Simulation summary

LDA gives a (1 1 0) slab of Ag1 Al2 Co1 [P4/mmm, No. 123] (slab thickness = 4.0 Å) a net moment of 0.03 μB per atom.